Simulation summary

* initially bare Si(100), with buckled dimers (p(2×2)), after adding 13.5 F per nm², one impact of a neutral 25 eV Ar atom, incident along the normal, aimed at a point 0.1 Å from the highest atom, which is F, on a line that passes 0.10 Å from F 1.0 Å above the top and 1.01 Å from Si 0.2 Å below the top, slab at 0 K, at the moment of the greatest force on the projectile: r2SCAN molecular dynamics (remark: the slab is thin for this impact; one trajectory, not a mean) signed depth of the projectile from the uppermost host atom (positive downward) -2.27 angstrom